Calculated properties

We ran r2SCAN+rVV10 on the band of the scissor of NH2 bonded to Si (7 modes per cell) at the reacting site before the step N-H* + HfCl4 → N-HfCl3* + HCl on α-cristobalite SiO2(101) with 4.9 NH2 per nm² (1.6 nm² cell) (remark: such values missed their lab check in r2SCAN+rVV10; one of several forms of this termination) and found that its min. harmonic freq. in the band is 1561 1/cm and its highest harmonic frequency in the band is 1597 1/cm. When the band of the rock of CH3 bonded to Ge (2 modes per cell) at the reacting site after the step SiH3CH3(g) → SiH3* + CH3* (at the two atoms of one dimer (bare Ge and bare Ge)) on (2×1) Si(001) with H termination everywhere else (cell area 2.4 nm²) is calculated with r2SCAN+rVV10 (remark: the product may have lower forms), the min. harmonic freq. in the band is 787 1/cm and the highest harmonic frequency in the band is 794 1/cm.